Task: estimate the PET-OMat-S (machine-learned potential) result for ReCoGe2 [#4].
Answer: enthalpy of formation 0.00 eV per atom

Q: What does r2SCAN give for SnSi11 [C222]?
A: The enthalpy of formation is 0.47 eV per atom.

Q: What does PBE+D3(BJ) give for Al2B2N3As [P3m1]?
A: The enthalpy of formation is -0.66 eV per atom.

Task: estimate the PBE result for YMn3Co [#166].
Answer: enthalpy of formation 0.24 eV per atom

Q: What does PBEsol give for VTaGe2Si2 [#5]?
A: The enthalpy of formation is -0.35 eV per atom.

Task: estimate the PBE+D3(BJ) result for WTiS3Se [P3m1].
Answer: enthalpy of formation -1.02 eV per atom

Q: What does PBEsol give for ordered In0.5Al1.5O3 [#8]?
A: The enthalpy of formation is -2.62 eV per atom.

Q: What does PET-OMat-S (machine-learned potential) give for YSc4AlN6 [#99]?
A: The enthalpy of formation is -1.70 eV per atom.

Q: What does PET-OMat-S (machine-learned potential) give for NaLiIn2Te2 [#164]?
A: The enthalpy of formation is -0.39 eV per atom.

Task: estimate the PBE+U result for Rb2NaMnF6 [#139].
Answer: enthalpy of formation -3.00 eV per atom

Task: estimate the rev-vdW-DF2 result for Co2GeSi [P21] (remark: doubtful: it includes the strain energy of another functional's geometry).
Answer: enthalpy of formation -0.40 eV per atom

Task: estimate the optB86b-vdW result for Pd2AuNiGe2 [#187] (remark: doubtful: it includes the strain energy of another functional's geometry).
Answer: enthalpy of formation -0.15 eV per atom